| Formula | Space group | Case | Functional | Calculated energy gap [eV] |
|---|---|---|---|---|
| BaAu2SnS4 | I222 | - | PBEsol+D3(BJ) | 1.0 |
| Sn2SSe3 | P2/m | sheet, 2 monolayers | rev-vdW-DF2 | 0.7 |
| Ta5Pt (110) | C2/m | 12.7 Å slab | GGA-PBEsol | 0.0 |
| NbRh3 | Pm-3m | (111) surface, 8.9 Å film | r2SCAN meta-GGA | 0.0 |
| Na2ZrCl6 (sodium hexachlorozirconate) | R-3 | sheet, 3 monolayers | HSE06+D3(BJ) | 5.0 |
| NbPt8 | I4/mmm | (001) surface, 5.9 Å film | rMS-RPBEl | 0.0 |
| Sc2IrPt (110) | P4/mmm | 4.5 Å slab | HISS | 0.0 |
| Sn2Si5 (001) | C2/m | slab thickness 9.2 Å, H-passivated | HISS | 1.5 |
| Pt3Sb2 (110) | Ibam | 16.7 Å slab | HSE06 hybrid DFT | 0.0 |
| ScAs (scandium arsenide) | - | (001) film, ~14 Å thick, outermost Sc replaced by Lu | N12-SX | 0.0 |
| MgMoN2 (11-20) | P63/mmc | 5.8 Å slab | HSE06 hybrid DFT | 0.4 |
| Ir4Rh | I4/m | (110) surface, 8.5 Å film | v2-sregTM | 0.0 |